harmonic transition-state theory on optB88-vdW//rev-vdW-DF2 predicts that the reaction Rh(cod)(Cp)* → Rh(cyclo[CH2CH2CHCHCH2CHCHCH])(Cp)* + H* on Rh(111) precovered with 1.3 (Cp) per nm² (1.57 nm² cell, cod: 1,5-cyclooctadiene) (remark: the same calculation in rev-vdW-DF2 missed its lab check on clean surfaces' barriers; any barrier to entering the layer is left out; may be too fast, as any rise to the separated fragments isn't counted) has a log10 of the reaction probability per collision from the gas (300 °C, if the layer doesn't block it) of 0.0.

harmonic transition-state theory on optB88-vdW//rev-vdW-DF2 gives the reaction Ru(acac)3* → Ru(CH3C(O)CHC(CH2)O)(acac)2* + H* on Ru(0001) precovered with 7.5 H per nm² (1.59 nm² cell, acac: acetylacetonate) (remark: the same calculation in rev-vdW-DF2 missed its lab check on clean surfaces' barriers; any barrier to entering the layer is left out; may be too fast, as any rise to the separated fragments isn't counted) a log10 of the reaction probability per collision from the gas (300 °C, if the layer doesn't block it) of 0.0.

harmonic transition-state theory on rev-vdW-DF2 gives HCOOH* → CHOH* + O* on Mo(110) precovered with 10.7 F/nm² (in-plane cell area 1.12 nm²) (remark: this method missed its lab check on clean surfaces' barriers; the layer has a lower arrangement that the search missed; the layer rearranges into a higher form than its reference, and a lower one may exist; the barrier may be far too high, as the top wasn't joined to the reactant; any barrier to entering the layer is left out; no saddle, as the path falls straight to the products) a log10 of the reaction probability per collision from the gas (300 °C, if the layer doesn't block it) of 0.0.

harmonic transition-state theory on RPBE//rev-vdW-DF2 gives the reaction Ti(CH3)Cl3* → Ti(CH3)Cl2* + Cl* on Si-terminated C49-TiSi2(021) (axes a < c < b) (remark: DFT didn't follow the whole path) a log10 of the reaction probability per collision from the gas (300 °C) of -10.0.